DFT results

Compound  Space group  Case  Method  Remark  Result  measured
substrate-free HfO2 film 5 cation layers thick, cut parallel to the (101) plane of the tetragonal P42/nmc crystal  -  indices for (a, b, c) = (3.6, 3.6, 5.2) Å, substitutional NH on O sites, 4 per 45 Å² on each side  r2SCAN on r2SCAN+rVV10 geometries  not checked against measurements; it may have no barrier to the lower form; only metastable  E_surf (mean of both faces, relative to the crystal and free NH3 and H2O at 0 K) 2.95 J/m^2; formation energy relative to bulk monoclinic P21/c and gas-phase NH3 and H2O at 0 K 971.2 meV per cation; formation energy per NH replacing one O of the pristine slab, using NH3 and producing H2O (negative if favorable) 1.141 eV  -
iridium monosilicide  Pnma, no. 62  (111) slab, outer planes as cut: Ir/Ir/Si/Ir at depths of 0.0/0.2/1.1/1.3 Å, axes: 5.6 × 3.3 × 6.3 Å  optB88-vdW//rev-vdW-DF2  not checked against measurements  E_surf (at mid-range chemical potentials) 2.22 J/m^2  -
a free-standing (112) film of 8 cation layers cut from tetragonal (P42/nmc) Hf0.5Zr0.5O2  -  indexed on a 3.6 × 3.6 × 5.2 Å cell, Hf and Zr in alternate planes, with 3 HCl taken up on each face per 37 Å² cell  LDA on r2SCAN+rVV10 geometries  not checked against measurements; it may have no barrier to the lower form; only metastable  E_surf (mean of both faces, relative to the crystal and free HCl at 0 K) -0.58 J/m^2; energy with respect to the bulk monoclinic (P21/c) phase and isolated HCl at 0 K -82.5 meV per cation  -
copper  Fm-3m, no. 225  (210) slab, unreconstructed (110) vicinal  DFT-PBEsol  not checked against measurements  E_surf 1.98 J/m^2  Cu (fcc, Fm-3m): mean surface energy 1.75 J/m²
a free-standing (001) film of 5 cation layers cut from antipolar orthorhombic (Pbca) ZrO2  -  indexed on a 10.1 × 5.3 × 5.1 Å cell, bare  LDA on r2SCAN+rVV10 geometries  not checked against measurements  E_surf (mean of both faces) 1.93 J/m^2; E − E(bulk monoclinic P21/c) 666.0 meV per cation; bulk energy of the parent phase with respect to monoclinic P21/c bulk 26.4 meV per cation; absolute vacuum-level difference between the two surfaces 0.00 eV  -
cobalt disilicide  -  (375) slab, fluorite-type, no reconstruction, stepped surface with (111) terraces ending in a full Si-Co-Si layer, edge termination ranked third in stability by PBEsol at the midpoint of the chemical potential range, minimum coordination number 4 (on Co), Si-deficient by 1 atom per period with respect to the crystal and its terraces  DFT-PBEsol  not checked against measurements  E_surf (chemical potentials midway between the pure elements' limits) 2.21 J/m^2  -
Mo3Si  Pm-3n  (111) surface, outer planes as cut: Mo3/Si/Mo3/Si at depths of 0.0/0.7/1.4/2.1 Å  optB88-vdW//rev-vdW-DF2  not checked against measurements  E_surf (at mid-range chemical potentials) 3.20 J/m^2  -
substrate-free ultrathin film of anatase-type TiO2 (parent space group I41/amd, (110) orientation, 13 cation layers)  -  no adsorbates  r2SCAN+rVV10  not checked against measurements  E_surf (mean of both faces) 1.52 J/m^2; absolute vacuum-level difference between the two surfaces 0.01 eV  -
ruthenium metal  P6_3/mmc, no. 194  (6-1-50) slab, miscut from (10-10), no reconstruction, short first interlayer spacing on the terrace, second-lowest-energy step-edge termination (PBEsol), minimum coordination number 5 at Ru  DFT-PBEsol  not checked against measurements  E_surf 3.65 J/m^2  -
hafnium monosilicide  Pnma, no. 62  (011) slab, outer planes as cut: Hf2/Si2/Si2/Hf2 at depths of 0.0/0.8/1.5/2.3 Å, axes: 6.9 × 3.8 × 5.2 Å  RPBE//rev-vdW-DF2  not checked against measurements  E_surf 1.98 J/m^2  -
substrate-free alpha-Al2O3 film (R-3c corundum) with (0001) orientation and 8 layers of cations  -  indices based on a 4.8 × 4.8 × 13.0 Å unit cell, Cl substituted for 1 O per 20 Å² on each face, 2 Cl per O removed  LDA on r2SCAN+rVV10 geometries  not checked against measurements  E_surf (mean of both faces, relative to the crystal and free HCl and H2O at 0 K) 1.52 J/m^2; energy relative to the bulk α (corundum, R-3c) phase and free HCl and H2O at 0 K 231.4 meV per cation; energy of the exchange reaction between the bare film and HCl, evolving H2O, per O replaced by 2 Cl (negative if exothermic) -0.619 eV; absolute vacuum-level difference between the two surfaces 0.00 eV  -
rhodium aluminide  Pm-3m, no. 221  (111) slab, outer planes as cut: Al/Rh/Al/Rh at depths of 0.0/0.9/1.7/2.6 Å  optB88-vdW//rev-vdW-DF2  not checked against measurements  E_surf (at mid-range chemical potentials) 2.06 J/m^2  -
free-standing (100) film of 5 cation layers cut from body-centred tetragonal (P42/mnm) AlN  -  5.3 x 5.3 x 3.1 Å reference cell for hkl, uncovered surfaces  HSE06 on r2SCAN+rVV10 geometries  not checked against measurements  E_surf (mean of both faces) 1.66 J/m^2; energy above the bulk wurtzite phase (P63mc) 406.0 meV per cation; energy of the crystal that it was cut from relative to the bulk wurtzite (P63mc) phase 66.8 meV per cation; absolute vacuum-level difference between the two surfaces 0.00 eV  -
a free-standing (01-11) film of 6 cation layers cut from hexagonal (P-3m1) La2O3  -  indexed on a 3.9 × 3.9 × 6.1 Å cell, 2×1 cell, with 5 H2O taken up on each face per 55 Å² cell  one-shot HSE06 on r2SCAN+rVV10 orbitals and geometries  the same calculation in r2SCAN+rVV10 missed its lab check  E_surf (mean of both faces, relative to the crystal and free H2O at 0 K) -0.66 J/m^2; binding energy per adsorbed H2O relative to the pristine film (negative for favorable binding) -0.907 eV  -
free-standing rutile (P42/mnm) GeO2(101) slab with 6 cation layers  -  +2% equibiaxial strain, adsorbate-free  r2SCAN on r2SCAN+rVV10 geometries  not checked against measurements  E_surf (mean of both faces, relative to the equally strained crystal) 1.60 J/m^2; energy relative to the bulk rutile (P42/mnm) phase without strain 422.4 meV per cation; energy of the equally strained crystal that it was cut from relative to the bulk rutile (P42/mnm) phase without strain 20.7 meV per cation; absolute vacuum-level difference between the two surfaces 0.00 eV  -
a free-standing (-201) film of 6 cation layers cut from β (C2/m) Ga2O3  -  indexed on a 12.2 × 3.0 × 5.8 Å cell, bare  one-shot HSE06 on r2SCAN+rVV10 orbitals and geometries  not checked against measurements  E_surf (mean of both faces) 0.95 J/m^2; energy relative to the bulk β (C2/m) phase 220.7 meV per cation  -
unsupported MgO(110) film (NaCl structure, Fm-3m, 10 cation layers)  -  +2% equibiaxial strain, adsorbate-free  one-shot HSE06 on r2SCAN+rVV10 orbitals and geometries  not checked against measurements  E_surf (mean of both faces, relative to the equally strained crystal) 2.35 J/m^2; energy relative to the bulk rock salt (Fm-3m) phase without strain 391 meV per cation; energy of the equally strained crystal that it was cut from relative to the bulk rock salt (Fm-3m) phase without strain 12.6 meV per cation  -
nickel monosilicide  Pnma, no. 62  (102) slab, outer planes as cut: Si/Si/Ni/Si at depths of 0.0/0.1/0.3/0.4 Å, axes: 5.2 × 3.4 × 5.6 Å  rev-vdW-DF2  not checked against measurements  E_surf (at mid-range chemical potentials) 2.41 J/m^2; E_surf (Si-poor limit) 2.48 J/m^2; E_surf (Si-rich limit) 2.34 J/m^2  -
ruthenium monoaluminide  Pm-3m, no. 221  (5 -1 1) surface plane, unreconstructed, vicinal to Al-ended (100), lowest-energy edge termination in PBEsol at midway chemical potentials, whose least coordinated atom is Al with 6 neighbours, stoichiometric  RPBE on rescaled PBEsol geometries  not checked against measurements  E_surf (chemical potentials midway between the pure elements' limits) 1.49 J/m^2  -
tungsten silicide  I4/mmm, no. 139  (102) slab, outer planes as cut: W/Si/Si/W at depths of 0.0/0.4/0.8/1.2 Å, axes: 3.2 × 3.2 × 7.9 Å  RPBE//rev-vdW-DF2  not checked against measurements  E_surf (at mid-range chemical potentials) 2.89 J/m^2  -
scandium monosilicide  Cmcm, no. 63  (021) slab, outer planes as cut: Si/Sc/Sc/Si at depths of 0.0/1.1/1.3/2.4 Å, axes: 4.0 × 9.9 × 3.7 Å  r2SCAN+rVV10//rev-vdW-DF2  not checked against measurements  E_surf 1.89 J/m^2  -
free-standing rutile (P42/mnm) SnO2(101) slab with 7 cation layers  -  no adsorbates  r2SCAN+rVV10  not checked against measurements  E_surf (mean of both faces) 1.93 J/m^2; E − E_bulk(rutile, P42/mnm) 468.4 meV per cation; absolute vacuum-level difference between the two surfaces 0.00 eV  -
RhSi  Pnma  (111) surface, outer planes as cut: Rh/Si2/Rh/Si at depths of 0.0/0.1/0.3/0.4 Å, axes: 5.6 × 3.1 × 6.4 Å  r2SCAN+rVV10//rev-vdW-DF2  not checked against measurements  E_surf 2.51 J/m^2  -
self-standing CeO2(111) film of 4 cationic layers derived from the bulk Fm-3m fluorite structure  -  no adsorbates  LDA on r2SCAN+rVV10 geometries  not checked against measurements  E_surf (mean of both faces) 1.02 J/m^2; energy relative to the bulk cubic (fluorite, Fm-3m) phase 406.2 meV per cation; absolute vacuum-level difference between the two surfaces 0.00 eV  -
NiAl  Pm-3m  (211) surface  RPBE//rev-vdW-DF2  not checked against measurements  E_surf 1.75 J/m^2  -
moly disilicide  -  (2 1 -1) surface plane, C11b structure, unreconstructed, vicinal to (110), third lowest-energy edge termination in PBEsol at midway chemical potentials, whose least coordinated atom is Mo with 5 neighbours, with 1 fewer Si atom per period than the crystal and its terraces would have  DFT-PBEsol  not checked against measurements  E_surf (chemical potentials midway between the pure elements' limits) 3.24 J/m^2  -